Compound; Symmetry; Case; Theory; Remark; Result
H-covered Ge(110) with one adatom bound to each topmost Ge; -; etch step (*Ge)(*GeH)2GeH + HCl(g) → (*Ge)(*GeH)2GeCl + H2(g) (HCl replacing H), 1.36 nm² slab model; HSE06-D3(BJ)//r²SCAN+rVV10 with a ωB97M-V cluster correction; not checked against measurements; "adsorption energy before reaction (negative if bound) -0.14 eV; reaction energy (from the separated reactants to the separated products) -0.68 eV"
gas-phase reaction Cu3Cl3 → 3 CuCl; -; -; ωB97M-V//PBE0-D3(BJ) in PySCF; "not checked against measurements; unsure, as CCSD(T) disagrees"; dissociation enthalpy at 298 K 510.5 kJ/mol
one B atom on free-standing monolayer h-BN with a divacancy; -; -; HSE06-D3(BJ) on r²SCAN+rVV10 geometries; "r2SCAN+rVV10 missed the one such barrier measured; changing places with one of the sheet's atoms may be far easier; partly strain, at r2SCAN+rVV10's lattice constant"; "energy relative to the free atom (at the transition state for passing through) -10.51 eV; energy relative to an adatom on the pristine sheet (at the transition state for passing through) -9.92 eV"
O(ads) on Ir(211) predosed with O to 7.7 atoms per nm²; -; lateral cell area: 1.82 nm²; rev-vdW-DF2; -; "net Bader charge on the adsorbate -0.73 e; work function change on adsorption 0.04 eV; highest harmonic wavenumber of the adsorbate 484 cm-1"
an O vacancy near the interface of HfO2/SiO2 on Si0.75Ge0.25(001) strained to Si; -; 1.2 Å into the amorphous SiO2 from interface 1, the upper (001) face of Si0.75Ge0.25 against SiO2, total charge +1, reaction: among the atoms of Si-H-Si, a step that breaks Si-H and forms O-H; HISS; "one path at one site in one model; the products have a lower arrangement; not checked against measurements"; reaction energy (final less initial state) 1.89 eV
LaCo2B2; I4/mmm; cell and coordinates from the r²SCAN meta-GGA; LAK + Boltzmann transport with a constant relaxation time; the same calculation in r2SCAN missed its lab check on Hall coefficients for a constant mean free path; "ordinary weak-field Hall coefficient at 295 K (negative if electron-like) (field along a) 0.283 ×10⁻¹⁰ m³/C; ordinary weak-field Hall coefficient at 295 K (negative if electron-like) (field along c) 4.10 ×10⁻¹⁰ m³/C; ordinary weak-field Hall coefficient at 295 K (negative if electron-like) (averaged over directions) 1.56 ×10⁻¹⁰ m³/C"
amorphous In-Ga-Zn oxide (In:Ga:Zn = 10:1:1); -; "In atom (bonded to 5 O; to 6 O without the defect; 3.89 Å from the defect) at an O vacancy holding two H (charge 0; as two H on metals; the missing O was bonded to 3 In and 1 Zn; nearest metals In at 2.1 Å, In at 2.2 Å, Zn at 2.3 Å, In at 3.1 Å and In at 3.2 Å)"; r2SCAN; "such values missed their lab check, which had only other elements; a learned potential made the glass"; "quadrupole coupling C_Q of ¹¹⁵In -309 MHz; field-gradient asymmetry η 0.84"
SiO2 (amorphous, low density); -; one N2 molecule, at the saddle point of the hop through one cell's limiting aperture, a ring window of 9 Si and 9 O atoms, centered 2.59 Å from the closest atom of the undeformed glass, nearest contact N–O 2.79 Å; r²SCAN+rVV10; "the glass is a bond-switching model; one of the path's saddles is unconfirmed, so the barrier may be too low"; "harmonic wavenumber of the guest with the glass held still (highest mode) 2500 cm-1; harmonic wavenumber of the guest with the glass held still (2nd highest mode) 190 cm-1; harmonic wavenumber of the guest with the glass held still (3rd highest mode) 160 cm-1; harmonic wavenumber of the guest with the glass held still (4th highest mode) 60 cm-1; harmonic wavenumber of the guest with the glass held still (5th highest mode) 30 cm-1"
isolated slab with 4 metal-atom layers built from bulk ferroelectric Pca21 Hf0.5Zr0.5O2 in the (011) orientation; -; polar axis c, Hf and Zr in alternate planes, 1×2 cell, with 1 × (O²⁻ added on the positive face and O²⁻ taken off on the negative face) per 75 Å² cell, faces named by its polarization as cut; r²SCAN on r²SCAN+rVV10 geometries; "not checked against measurements; the film left that phase as it relaxed, and what it became depends on the search"; "excess energy per surface area (mean of both faces, relative to the crystal) 1.489 J/m²; energy relative to the bulk monoclinic (P21/c) phase 925.4 meV per cation; energy change from the bare film (per pair of charges put on the faces, negative if favorable) -2.708 eV; vacuum level at the polarization's positive face minus that at its negative face 0.74 eV"
NH2-functionalized Si(100)-(2×1) with one NH2/H pair on each dimer, identically oriented throughout the row; -; reaction NH2* + aniline → NHPh* + NH3 (surface group's replacement), lateral cell size 1.18 nm²; r²SCAN+rVV10; -; "H-N distance at the transition state (a bond that the reaction forms) 1.23 Å; Si-N distance at the transition state (a bond that the reaction forms) 2.15 Å; N-H distance at the transition state (a bond that the reaction breaks) 1.35 Å; Si-N distance at the transition state (a bond that the reaction breaks) 1.91 Å; lower bound on the transition state's imaginary frequency 1247 cm-1"
solid Sn(dmae)2; -; molecular crystal, space group Aea2, 2 formula units per primitive cell; rev-vdW-DF2; -; "mean Sn-O bond length 2.111 Å; mean Sn-N bond length 2.497 Å; shortest intermolecular O-H contact 2.38 Å; shortest intermolecular C-H contact 2.78 Å; shortest intermolecular H-H contact 2.25 Å"
amorphous Si2N2O (1.7 NH2/nm², 3.4 OH/nm², 3.4 NH/nm²); -; "reaction BuSH → SBu* + H* (by S-H scission, opening one of the surface's Si-N bonds; BuSH = butanethiol), slab cell with a surface area of 1.18 nm²"; ωB97M-V//r²SCAN+rVV10; "r2SCAN+rVV10 missed its lab check on barriers; its edge-sharing tetrahedra may be unusually reactive; one patch of a glass that a learned potential made; the slab has a lower form"; "activation barrier (from the adsorbed state) 1.58 eV; transition-state energy (relative to the separated reactants) 0.85 eV"
cyclo[CH(SiI3)CHCHCHCH](ads) → C5H5(ads) + SiI3(ads) over Si-terminated Mo3Si (110); -; -; rev-vdW-DF2; not checked against measurements; reaction energy (each species adsorbed separately) -0.62 eV
fcc Cu(111) / 4 atomic planes of CsCl-type RuAl(110) / fcc Cu(111) junction; -; bottom to top, 18:8:18 surface-cell matching, strain up to 1.6%, close-packed rows parallel, leads aligned; r2SCAN; an idealized interface; "interlayer spacing (between the lower Cu and the RuAl) 2.23 Å; shortest Cu-Al distance (between the lower Cu and the RuAl) 2.46 Å; shortest Cu-Ru distance (between the lower Cu and the RuAl) 2.45 Å"
3C-silicon carbide; F-43m; complex formed by a silicon vacancy and an oxygen dopant on a carbon site, 3C polytype, charge +1, spin 3/2, about C3v symmetry, nucleus: C with 3 Si at 1.84 to 1.85 Å, with the most spin, mean of 3 alike; HSE06; "a state with opposed spins is lower; not HSE06's ground state"; "principal ¹³C hyperfine value (smallest in size) 13.3 MHz; principal ¹³C hyperfine value (middle in size) 13.5 MHz; principal ¹³C hyperfine value (largest in size) 77.8 MHz; core-polarization part of the isotropic ¹³C hyperfine coupling -24.6 MHz"
dissociative electron capture by gaseous MoF3(NH2) to give MoF2(NH2)⁻ and atomic fluorine; -; -; ωB97M-V//ωB97X-D3(BJ); "not checked against measurements; a ground state's spin is unsure"; thermochemical threshold energy at 0 K 3.81 eV
the reaction CHC(O)CHCC(C)CC* → CCC(C)CCHC(C)O* + H* on Ru(10-11); -; -; RPBE//rev-vdW-DF2; -; activation barrier from the adsorbed reactant 0.36 eV
β-gallia; -; chromium dopant on a gallium site, gallium site having 6 oxygen neighbours, mean distance 2.00 Å, excess of spin-up over spin-down worth 2 μB at charge +1 and 3 μB at charge 0; HISS; "the host also self-traps holes; such values missed their lab check"; "vertical emission energy if radiative (hole capture at charge 0) 0.34 eV; vertical photoionization energy (hole release from charge +1) 2.48 eV"
the reaction Al(dmap)I* → AlI* + dmap* on Al-terminated θ-CuAl2(001); -; dmap: 1-dimethylamino-2-propoxide; harmonic transition-state theory on optB88-vdW//rev-vdW-DF2; "the same calculation in rev-vdW-DF2 missed its lab check on barriers; DFT didn't follow the whole path"; "log10 of the forward rate constant in s⁻¹ (200 °C) -0.1; log10 of the forward rate constant in s⁻¹ (300 °C) 2.2; log10 of the forward rate constant in s⁻¹ (400 °C) 3.8; log10 of the backward rate constant in s⁻¹ (300 °C, per site at unit coverages) 5.1"
a-SiCN:H (39 at.% H, Si36N22C28H54); -; reaction Si-CH3 + H2O → Si-OH + CH4 of one molecule with one Si-CH3 bond, attack on Si bonded to 2 N and 2 C, cleaving one typical 1.86 Å bond to C that carries 3 H and 1 Si, at 110°, 110° and 113° to that bond; PBE0-D3(BJ) on r²SCAN+rVV10 geometries; "not checked against measurements; the glass is a bond-switching model"; energy of the molecule beside the bond before it reacts (relative to the free gas and the empty glass) -0.47 eV
gas-phase dissociation SnCl4(PMe3) → SnCl3(PMe3) + Cl; -; -; r²SCAN-D4//ωB97X-D3(BJ); not checked against measurements; bond dissociation energy at 0 K 3.31 eV
polar Pca2₁ ZrO2 containing Ca on 3.12% of cation sites together with compensating O-site vacancies on 1.56% of O sites; -; (001) layer biaxially strained by -3%, one Zr31CaO63 quasirandom cell, no configurational averaging; r²SCAN+rVV10; -; "mean Born effective charge of Ca 2.58 e; mean Born effective charge of Zr 5.35 e; mean Born effective charge of O -2.67 e"
an isolated pair of neutral Ar and As atoms; -; lowest electronic state found, relative to the separate atoms; scalar-relativistic Hartree-Fock; not checked against measurements; "interaction energy (0.5 Å apart) 1160.5 eV; interaction energy (0.6 Å apart) 635.9 eV; interaction energy (0.7 Å apart) 381.2 eV; interaction energy (0.8 Å apart) 246.4 eV; interaction energy (0.9 Å apart) 166.0 eV; interaction energy (1 Å apart) 113.1 eV"
a shorted capacitor of wurtzite AlN (0001) between Cu(001) electrodes; -; 8 cation planes thick, fcc Cu strained to fit the film, abrupt single-domain model; r²SCAN+rVV10; "the same calculation in HSE06 missed its lab check; the electrode is strained by up to 6.4%"; "electron barrier (interface that the polarization points away from) 3.50 eV; electron barrier (interface that the polarization points toward) 2.63 eV; hole barrier (interface that the polarization points away from) 1.40 eV; hole barrier (interface that the polarization points toward) 2.27 eV"
transition state for the gas-phase ligand-exchange reaction RuF5 + SiH2Cl2 → RuClF4 + SiH2ClF; -; quartet path; ωB97X-D3(BJ); -; "magnitude of the imaginary frequency 172 cm-1; total Hirshfeld charge on the first reactant's atoms -0.08 e; net spin population on the first reactant's atoms 2.94"
formation of the neutral complex [Sr(C2O4)(H2O)6] from [Sr(H2O)9]²⁺ and C2O4²⁻ with release of 3 H2O in aqueous solution; -; ligand, in any protonation state: oxalate; ωB97M-V/SMD//B3LYP-D4 with no outer waters; "this method missed its lab check; the method's mean absolute error on like measurements is 8.1 log units"; "log10 of the binding constant at 25 °C 7.8; standard Gibbs energy of reaction at 25 °C -44.4 kJ/mol"
gaseous SrH2; -; name: strontium dihydride; ωB97M-V//ωB97X-D3(BJ); -; "Sr 5s share of the extra electron's orbital in the relaxed anion 44 %; H 1s share of the extra electron's orbital in the relaxed anion 13 %; share of the extra electron's orbital in the relaxed anion that lies outside the free atoms' occupied shells 43 %; root-mean-square radius of the extra electron's orbital in the relaxed anion 3.3 Å"
molybdenum disilicide; I4/mmm; randomly distributed O interstitials, 12.2 defects per 100 lattice sites; LDA on PBEsol geometries; "a cell changed shape, which a film might not allow; not fully relaxed"; density of states at the Fermi level 0.17 states/(eV atom)
bare C54-TiSi2(001); -; "MoO2Cl2 adsorbed on a full inhibitor layer of acetylacetone (enol) (bound by Hacac → C5H7O2* + H*; 2.6 per nm²), 1.57 nm² cell, gas at 10 Pa"; transition-state theory on optB88-vdW//r²SCAN+rVV10; "not checked against measurements; the adsorbed precursor is ionized, so this holds only at about one per cell; the slab has a lower form; with estimated vibrations"; log10 of the equilibrium fractional coverage by the intact molecule, ignoring reactions (400 °C) -5.1
a-In–Ga–Zn–O with cation ratio In:Ga:Zn = 4:1:1; -; Zn atom (bonded to 4 O at 1.87 to 2.09 Å), quenched sample no. 4, free of defects; HSE06 on r²SCAN geometries; "such values missed their lab check; a learned potential made the glass"; quadrupole coupling C_Q of ⁶⁷Zn 33.8 MHz
pre-reactive complex for the protonolysis reaction TiBr4 + H2O2 → Ti(OOH)Br3 + HBr in the gas phase; -; spin multiplicity 1; ωB97X-D3(BJ); -; "Ti-Br distance (bond that the reaction breaks) 2.36 Å; Ti-Br Mayer bond order (bond that the reaction breaks) 1.07; H-O distance (bond that the reaction breaks) 0.98 Å; H-O Mayer bond order (bond that the reaction breaks) 0.93; Ti-O distance (bond that the reaction forms) 2.30 Å; Ti-O Mayer bond order (bond that the reaction forms) 0.34"
polar orthorhombic (Pca21) Hf0.5Zr0.5O2; -; (111) film at 0% biaxial strain, one quasi-random Hf16Zr16O64 cell, lowest unconstrained path found for polarization reversal in 32 formula units; r²SCAN+rVV10; -; "volume per cation site (at the transition state) 33.37 Å³; computed band gap (at the transition state) 4.60 eV"